1. HfO2 in Pca21, Mg on Hf's site next to Ti on Hf's site, charge -1, spin 1/2, about C1 symmetry, nucleus: O with 2 Hf at 2.00 to 2.08 Å and 1 Mg at 2.14 Å, 2.66 Å from the atom with the most spin: hybrid DFT (HSE06) (remark: this charge is never the stable one; the electron may be partly the host's own) isotropic ¹⁷O HFCC -7.07 MHz, ¹⁷O anisotropic hfi parameter (A∥ − a)/2 -7.01 MHz, ¹⁷O C_Q -1.19 MHz, quadrupolar asymmetry parameter η_Q 0.55, local spin population from Voronoi analysis 0.039 electrons, PAW-sphere s spin population of the atom 0.001 electrons